Computed values

aniline adsorbed on hydroxylated anatase TiO2(001), with 4.7 terminal OH per nm², coverage 0.78 per nm², intact
functional: ωB97M-V//r²SCAN+rVV10
remark: not checked against measurements; the real surface's reconstruction is left out
adsorption energy (negative if bound): -1.14 eV

H2 adsorbed on α-cristobalite SiO2(101) with 2.4 –OSi(CH3)3 and 2.4 –OH per nm², coverage 0.61 per nm², intact
functional: r²SCAN+rVV10
remark: not checked against measurements; one of several forms of this termination
adsorption energy (negative if bound): -0.10 eV

atomic N adsorbed on hydroxylated monoclinic HfO2(-111), with 2.3 terminal OH and 2.3 bridging OH per nm², coverage 0.76 per nm²
functional: ωB97M-V//r²SCAN+rVV10
remark: not checked against measurements; a bond of the surface opens
adsorption energy (negative if bound): -1.50 eV
adsorption energy (against half a free N2 molecule): 3.50 eV

HBr adsorbed on Si(111), with one Cl on each top Si atom, coverage 0.87 per nm², intact
functional: r²SCAN+rVV10
remark: not checked against measurements
adsorption energy (negative if bound): -0.16 eV

C2H4 on Al-precovered (9.3 nm⁻²), Al-terminated RuAl(100), 1.07 nm² cell
functional: RPBE//rev-vdW-DF2
remark: the same calculation in rev-vdW-DF2 missed its lab check on clean surfaces
adsorption energy (negative if bound): -0.35 eV
change in adsorption energy from the clean surface (positive if weaker): 0.15 eV

HBr/fluorinated α-Al2O3(0001) (15.3 bridging F nm⁻²), coverage 0.73 per nm², intact
functional: rev-vdW-DF2//r²SCAN+rVV10
remark: not checked against measurements
adsorption energy (negative if bound): -0.13 eV

atomic F adsorbed on Mo(110) precovered with 6.2 O per nm², 1.12 nm² cell
functional: rev-vdW-DF2
remark: this method missed its lab check on clean surfaces
adsorption energy (negative if bound): -5.19 eV
change in adsorption energy from the clean surface (positive if weaker): -0.01 eV

MoF6 on O-precovered Ru(0001) (quarter monolayer, hcp hollows, 2×2 periodicity), coverage 0.99 per nm², intact
functional: r²SCAN+rVV10
remark: not checked against measurements; partly dissociated, with a bond stretched by over 18%
adsorption energy (negative if bound): -1.28 eV

CH3OH on F/Ir(111) at an F precoverage of 3.9 atoms/nm², 1.03 nm² cell
functional: rev-vdW-DF2
remark: this method missed its lab check on clean surfaces
adsorption energy (negative if bound): -1.55 eV
change in adsorption energy from the clean surface (positive if weaker): -0.84 eV

AlMe3 adsorbed on TiN(111), with a full layer of F in the places of the next N, coverage 1.08 per nm², intact
functional: vdW-DF2
remark: not checked against measurements; an idealized termination; counts from the monomer, though the vapour can be largely dimers
adsorption energy (negative if bound): -0.48 eV

SiBr4 adsorbed on Si0.5Ge0.5(100)-(2×1), with one H on each dimer atom, coverage 0.82 per nm², intact
functional: ωB97M-V//r²SCAN+rVV10
remark: not checked against measurements; one random arrangement of the alloy
adsorption energy (negative if bound): -0.51 eV

SiMe3(OH) adsorbed on β-Si3N4(0001) with 6.0 NH2 and 6.0 NH per nm², coverage 0.67 per nm², intact
functional: rev-vdW-DF2//r²SCAN+rVV10
remark: not checked against measurements
adsorption energy (negative if bound): -0.57 eV